Q: What does a collision-limit estimate on r²SCAN-D4//PBE0-D3(BJ) give for the gas-phase reaction BEtCl2 → BCl2 + Et (remark: not checked against measurements)?
A: The common logarithm of an upper bound on the high-pressure-limit rate constant in s⁻¹ at 200 °C is -23.6, the common logarithm of an upper bound on the high-pressure-limit rate constant in s⁻¹ at 300 °C is -16.0 and the common logarithm of an upper bound on the high-pressure-limit rate constant in s⁻¹ at 400 °C is -10.7.

Q: What does RPBE//rev-vdW-DF2 give for the reaction CH2C(CH2)CH2O* → tmm* + O* on Ru(10-15) (tmm: trimethylenemethane)?
A: The forward activation barrier from the adsorbed reactant is 0.94 eV.

Q: What does GGA-PBEsol give for layered hexagonal Al₀.₇₅Sc₀.₂₅N (layers constrained to be planar) doped with 18.8% Mg on the cation sublattice and charge-compensated by 6.25% vacancies on the N sublattice (stress-free, one quasi-random Al27Sc12Mg9N45 cell) (remark: not checked against measurements)?
A: The lattice parameter a is 3.457 Å and the c is 4.287 Å.

Q: What does r²SCAN give for an O vacancy with added H near the interface of amorphous Al2O3 on amorphous InGaZn4O7 (0.4 Å into the amorphous Al2O3 from interface 2) (remark: one site in one model; a nearby site is lower; a lower state of another sort isn't counted; includes a wider rearrangement of the stack; an unsure charge correction; a lower structure may be missing; the passivant doesn't stay bonded at the defect; not checked against measurements)?
A: The E_b (positive if bound) vs. interstitial H 4.5 Å into amorphous Al₂O₃, E_F at the valence band maximum of amorphous InGaZn₄O₇ is 0.14 eV and the binding energy of H relative to interstitial H at 4.5 Å into the amorphous Al₂O₃, positive for bound, E_F at the a-InGaZn₄O₇ CBM is 0.14 eV.

Q: What does transition-state theory on rev-vdW-DF2//r²SCAN+rVV10 give for the reaction Mo(NtBu)2(NMe2)2 → Mo(NtBu)2(NMe2)* + NMe2* (Mo(NtBu)2(NMe2)2 = bis(tert-butylimido)bis(dimethylamido)molybdenum) at a full inhibitor layer of 3-hexyne (bound by hexyne → C6H9* + ½ H2; 2.8 per nm²), less one molecule per cell, on pristine (100) surface of TiN (1.78 nm² cell, gas at 10 Pa) (remark: not checked against measurements; a product has no bond to the surface, and might desorb; from a constrained structure, not a true saddle; with estimated vibrations)?
A: The decadic logarithm of the reverse reaction rate constant, k in s⁻¹, at 250 °C is 4.5.

Q: What does r²SCAN+rVV10 give for Ti(OMe)4 adsorbed on hydroxylated α-Al2O3(0001), with 15.3 bridging OH per nm² (coverage 0.73 per nm², intact)?
A: The deformation energy of the substrate is 0.39 eV, the ΔE_def of the adsorbate is 0.68 eV, the interaction energy (E_int) of the distorted fragments, adsorbate and surface is -2.48 eV and the dispersion component of the adsorption energy from the nonlocal correlation functional is -0.57 eV.

Task: estimate the HSE06 at r²SCAN's lattice result for the hydrogen interstitial in cubic gallium arsenide (charge -1, C3v symmetry).
Answer: defect bond length d_H-Ga from a single-k-point calculation in the 64-site supercell 1.666 Å

Q: What does PBEsol ΔSCF on r²SCAN geometries give for an O atom (bonded to 2 Hf at 2.13 to 2.18 Å and 2 Zr at 2.25 to 2.30 Å; 4.1 Å into the orthorhombic Hf0.5Zr0.5O2 from the electrode's outer plane that the polarization points towards) in a stack of orthorhombic Hf₀.₅Zr₀.₅O₂ film between (001)-oriented tungsten electrodes, with 6.0 extra oxygen atoms per square nanometer (remark: atoms' shifts narrowly missed their lab check; one small model of the interface; the stack has a lower, rebuilt form; the shift's zero is unsure by a few tenths of an eV)?
A: The O 1s core-level shift relative to the mean binding energy in orthorhombic Hf₀.₅Zr₀.₅O₂ 3 to 5.5 Å from the metal is -0.02 eV, the initial-state part of the O 1s shift (relative to the mean line 3 to 5.5 Å from the metal in the orthorhombic Hf0.5Zr0.5O2) is 0.04 eV and the final-state (screening) part of the O 1s shift (relative to the mean line 3 to 5.5 Å from the metal in the orthorhombic Hf0.5Zr0.5O2) is -0.06 eV.

Task: estimate the ωB97M-V//PBE0-D3(BJ) result for gaseous MoHF3.
Answer: multiplicity (2S + 1) of the ground state 3

Q: What does PBEsol at r²SCAN's lattice give for a defect pair of the hydrogen interstitial and substitutional zinc on the indium site in bixbyite indium oxide (space group Ia-3, #206) (charge 0, C1 symmetry, local vibrational mode: the 3rd highest of 3, a bend or wag of H across its bond to O)?
A: The wave number within the harmonic approximation is 1001 cm⁻¹.

Task: estimate the ωB97M-V/SMD//B3LYP-D4 result for the aqueous cleavage of the Si-O bond of Si(CH3)2(OH)-OSiH3 (a cluster model of a low-k organosilicate) by F⁻ (3 further explicit waters, etchant at 1 mol/L, associative path) (remark: this method missed its lab check).
Answer: Gibbs energy of activation at 25 °C taken as the largest increase from the reactants or any preceding minimum 77.4 kJ/mol, per-bond log10 TST rate (rate in s⁻¹) for 1 M etchant at T = 25 °C -0.8 and log10 k_Eyring (second order, per bond, k in L mol⁻¹ s⁻¹, dilute limit, 25 °C) -0.8

Q: What does optB88-vdW//rev-vdW-DF2 give for OH adsorbed on N-terminated ε-TaN(10-11) (remark: the same calculation in rev-vdW-DF2 missed its lab check)?
A: The reaction energy of formation from gaseous H₂O and gaseous H₂ is -2.21 eV.

Task: estimate the PBE0-D3(BJ)//ωB97X-D3(BJ) result for gas-phase dissociative attachment (e + Fe(NO)₂ → NO⁻ + Fe(NO)) (remark: not checked against measurements; a ground state's spin is unsure).
Answer: 0 K thermochemical threshold energy 2.25 eV

Q: What does r²SCAN+rVV10 give for the 180° domain wall on (10-10) in wurtzite Al0.333Ga0.667N (the zigzag inversion boundary IDB*, one random arrangement of 216 sites)?
A: The monodomain lattice parameter a is 3.151 Å and the c-axis length of the single-domain crystal is 5.115 Å.

Q: What does r²SCAN-D4//PBE0-D3(BJ) give for the gas-phase reaction SeI2 + NH3 → SeI(NH2) + HI (remark: not checked against measurements)?
A: The ΔH_298K for the reaction is 62.7 kJ/mol.

Task: estimate the ωB97M-V//PBE0-D3(BJ) result for the gas-phase reaction H2O2 → 2 OH (remark: not checked against measurements).
Answer: ΔH_298K of reaction 205.6 kJ/mol

Task: estimate the HSE result for H interstitial near the amorphous HfO₂/amorphous Al₂O₃ interface (0.8 Å into the amorphous Al2O3 from interface 2, bonded to 1 O at charge +1, bonded to 2 Hf at charge -1) (remark: one site in one model; the H stays a proton, with its electrons on the stack's own atoms; not converged with the cell's size; a charge may be bound only by the small cell; its depth differs with its charge; this method missed its lab check).
Answer: defect effective U parameter centered on charge state 0 -3.11 eV

Task: estimate the ωB97X-D3(BJ) result for the pre-reaction complex of the gas-phase insertion AlF₃ + SiF₂ → Al(SiF₃)F₂ (singlet).
Answer: entropy minus the summed entropies of the isolated reactants, all at 1 bar and 298 K -128.4 J/(mol K) and total Hirshfeld charge of the reactant 1 fragment -0.31 e

Q: What does r²SCAN with spin–orbit coupling give for orthorhombic zirconium digermanide (ZrGe₂) (space group Cmcm, #63) (r2SCAN structure, axes c < a < b)?
A: The specific Sharvin conductance, (111) plane is 0.333 ×10¹⁵ S/m².

Task: estimate the HSE result for Mn on Ge's site in diamond-cubic Ge (space group Fd-3m) (net spin 4 μB at charge -1 and 5 μB at charge -2) (remark: such values missed their lab check).
Answer: lattice relaxation energy in charge state -1, starting from the relaxed structure of charge state -2 0.05 eV, Huang–Rhys factor for lattice relaxation after the charge-state change -2 → -1, evaluated in charge state -1 4.9, ħω_eff, charge state q = -1, along the -1/-2 configuration coordinate 10 meV, lattice relaxation energy in charge state -2, starting from the relaxed structure of charge state -1 0.06 eV, Huang–Rhys factor for lattice relaxation after the charge-state change -1 → -2, evaluated in charge state -2 5.9 and ħω_eff, charge state q = -2, along the -1/-2 configuration coordinate 11 meV

Task: estimate the optB88-vdW//rev-vdW-DF2 result for H* + W(CH₃)₆* → CH₄* + W(CH₃)₅* on Si-terminated tetragonal WSi₂(112) (remark: this method puts whole depositions too far uphill).
Answer: reaction energy with each species adsorbed separately -0.91 eV

Task: estimate the transition-state theory on optB88-vdW//r²SCAN+rVV10 result for the reaction Hf(NO3)4 → HfN4O12* (with its ring open) at a full inhibitor layer of acetylacetone (enol) (bound by Hacac → C5H7O2* + ½ H2; 2.7 per nm²), less one molecule per cell, on clean W(110) surface (1.48 nm² cell, gas at 10 Pa) (remark: not checked against measurements; an upper limit; with estimated vibrations).
Answer: log10 of the reaction probability at 250 °C 0.0

Q: What does r²SCAN-D4//PBE0-D3(BJ) give for the gas-phase reaction InH2F → InHF + H (remark: not checked against measurements)?
A: The DH_298 (bond dissociation enthalpy) is 277.2 kJ/mol.

Task: estimate the PBEsol ΔSCF on r²SCAN+rVV10 geometries result for a Cl atom (in ClGa; bonded to Ga) of reacted GaCl3 (split into ClGa (on Cu) and 2 × Cl (on Cu)) on clean Cu(111) surface (coverage 1.14 per nm²) (remark: its lab check passed, but had no case like this; other products may be lower).
Answer: Cl 2p3/2 XPS peak position on a Fermi-referenced binding-energy scale calibrated with one measured line 198.54 eV